DFT results

- YTi2Si4 (Immm): r2SCAN spectral width of the indefinite-permittivity range 0.00 eV, interband ε_2 averaged over 800–2500 nm 38